First-principles data

MnZnOS(11-20) surface [P3m1, no. 156], 7.3 Å slab by DFT (PBE) → surface energy 0.3 J m-2
iron selenide(10-10) surface [P63/mmc, no. 194], 12.9 Å slab by MACE-MPA-0 (machine-learned potential) → surface energy 0.4 J m-2
B1 silver chloride(110) surface, 21.2 Å slab by PET-OMAD-S (machine-learned potential) → surface energy 0.4 J m-2
ordered SnS0.2Se0.8(11-20) surface [R-3m, no. 166], 4.2 Å slab by DFT (PBE) (remark: doubtful: it includes the strain energy of another functional's geometry) → surface energy 0.1 J m-2
zinc thiogallate(101) surface [I-42m, no. 121], 18.6 Å slab by DFT (PBEsol) → surface energy 0.6 J m-2
Sn4As3 [R-3m], (10-11) surface, 10.6 Å film by MACE-MPA-0 (machine-learned potential) → surface energy 0.4 J m-2
ordered WGe0.5Si1.5(010) surface [Amm2, no. 38], 6.9 Å slab by DFT-LDA (remark: doubtful: it includes the strain energy of another functional's geometry) → surface energy 2.5 J m-2
Rh [Fm-3m], (111) surface, 6.6 Å film by rev-vdW-DF2 → surface energy 2.4 J m-2
MgZnO2 [P3m1], (11-20) surface, 6.5 Å film by DFT (PBEsol) → surface energy 1.2 J m-2
CsCl-type cobalt aluminide(110) surface, 11.9 Å slab by MEAM (force field) → surface energy 1.8 J m-2
orthorhombic platinum silicide(001) surface [Pnma, no. 62], 5.9 Å slab by PW91 (remark: doubtful: it includes the strain energy of another functional's geometry) → surface energy 1.5 J m-2
monoclinic InGaO3(001) surface, 11.8 Å slab by SevenNet-l3i5 (machine-learned potential) → surface energy 1.2 J m-2
BeSnP2(110) surface [I-42d, no. 122], 3.8 Å slab by r2SCAN+D3(BJ) → surface energy 1.0 J m-2
W2MoSi6 [C2/m], (100) surface, 17.6 Å film by MACE-MPA-0 (machine-learned potential) → surface energy 2.3 J m-2
alpha-PbO2-type tin dioxide(100) surface, 7.2 Å slab by rigid-ion Morse (force field) → surface energy 2.6 J m-2
rutile MoO2 [P42/mnm], (001) surface, 7.9 Å film by PET-OMat-S (machine-learned potential) (remark: doubtful: the cells may differ in a second way, such as a distortion that only some of them made, so their differences needn't come from the stated change) → surface energy 1.7 J m-2
TaNb2N3 [Cm], (010) surface, 5.9 Å film by DFT (PBEsol) → surface energy 3.2 J m-2
WC-type tungsten mononitride(11-20) surface, 10.0 Å slab by DFT (PBEsol) (remark: doubtful: it includes the strain energy of another functional's geometry) → surface energy 2.1 J m-2
Hg5S3Se2 [R3m], (11-20) surface, 6.4 Å film by DFT-LDA (remark: doubtful: it includes the strain energy of another functional's geometry) → surface energy 0.3 J m-2
TiMoN [Imma], (100) surface, 8.3 Å film by MACE-MPA-0 (machine-learned potential) → surface energy 2.2 J m-2
Ti3Ag(0001) surface [P63/mmc, no. 194], 7.2 Å slab by DFT (PBEsol) → surface energy 1.9 J m-2
Al3PAsSb [Cm], (010) surface, 6.1 Å film by r2SCAN meta-GGA (remark: doubtful: it includes the strain energy of another functional's geometry) → surface energy 0.8 J m-2
TiPtSi(010) surface [Pnma, no. 62], 7.6 Å slab by DFT (PBEsol) → surface energy 2.6 J m-2
AgCuAs2Te2(100) surface [Pmn21, no. 31], 8.7 Å slab by PET-OMat-S (machine-learned potential) → surface energy 0.2 J m-2